Simulation summary

At the r2SCAN level, Na2MgZrSe4 (space group No. 10) shows a hole effective mass along a of 0.52 m_e, a hole effective mass along b of 0.71 m_e and an effective mass of holes along c* of 5.0 m_e.

According to r2SCAN, Ca2Au3Ga4Sn (space group No. 115) has an interband imaginary permittivity ε″ at 0.5 eV of 79, an interband imaginary permittivity ε″ at 0.75 eV of 53, an interband imaginary permittivity ε″ at 1 eV of 27, an interband imaginary permittivity ε″ at 1.25 eV of 16, an interband imaginary permittivity ε″ at 1.5 eV of 15 and an interband imaginary permittivity ε″ at 2 eV of 19.

According to r2SCAN+rVV10, Sr2MgSb2 (space group No. 36) has an electron effective mass along [100] of 0.15 m_e, an electron effective mass along the c axis of 0.71 m_e and a conduction-band effective mass along b of 0.79 m_e.

According to r2SCAN+U, NiP4O12 (space group No. 15) has a per-atom electron population of the occupied Ni(3d) states of 8.0, an occupied Ni 3d band centre relative to the VBM of -3.04 eV, a per-atom electron population of the occupied P(3p) states of 1.1, an occupied P 3p band centre relative to the VBM of -5.98 eV, a per-atom electron population of the occupied O(2p) states of 4.9 and an occupied O 2p band centre relative to the VBM of -3.17 eV.